PBEsol run on (110)-oriented CsCl-type RuTi surface, slab thickness = 10.9 Å (remark: doubtful: it includes the strain energy of another functional's geometry) finished: surface energy = 2.83 J/m²